First-principles data

Crystal	Symmetry	Case	Theory	Result
IrCoGe2	#31	uniaxial strain ε = -2% along [010]	r2SCAN	longest distance from Ir to its first shell of neighbours 3.150 Å; mean transverse strain 1.050 %
InIr2Y2	#71	(100) in-plane biaxial strain of +3%	r2SCAN	longest distance from Ir to its first shell of neighbours 3.471 Å; strain normal to the (100) plane -3.109 %
Ga2IrSc	#63	under 1.5 GPa	r2SCAN	longest distance from Ir to its first shell of neighbours 2.937 Å; change in volume -1.145 %
Ir5Pt	Cmmm	+1% biaxial strain in the (001) plane	r2SCAN	longest distance from Ir to its first shell of neighbours 2.797 Å; strain normal to the (001) plane -0.835 %
Ir3Rb2CsS6	#8	(001) in-plane biaxial strain of +1%	HSE06	longest distance from Ir to its first shell of neighbours 2.434 Å; strain normal to the (001) plane -0.687 %
NiCoIr2	#12	uniaxial strain ε = +1.5% along [100]	r2SCAN	longest distance from Ir to its first shell of neighbours 2.658 Å; mean transverse strain -0.305 %
Y2IrSi	Amm2	+2% uniaxial strain along [001]	r2SCAN	longest distance from Ir to its first shell of neighbours 2.463 Å; mean transverse strain -0.657 %
CuIrHf	#63	(010) in-plane biaxial strain of -1.6%	r2SCAN	longest distance from Ir to its first shell of neighbours 3.097 Å; strain normal to the (010) plane 1.913 %
Ir2VTaO8	#71	-	r2SCAN	longest distance from Ir to its first shell of neighbours 2.009 Å
RhIr5Si4	#12	(001) in-plane biaxial strain of +3.6%	r2SCAN	longest distance from Ir to its first shell of neighbours 3.043 Å; strain normal to the (001) plane -1.761 %
B19 IrW	-	(010) in-plane biaxial strain of -2.25%	r2SCAN	longest distance from Ir to its first shell of neighbours 2.805 Å; strain normal to the (010) plane 1.412 %
IrN2	#14	uniaxial strain ε = -2.4% along [010]	HSE06	longest distance from Ir to its first shell of neighbours 2.075 Å; mean transverse strain 0.318 %
In2Ir3CoZr2	#21	(010) in-plane biaxial strain of +2%	r2SCAN	longest distance from Ir to its first shell of neighbours 3.114 Å; strain normal to the (010) plane -2.292 %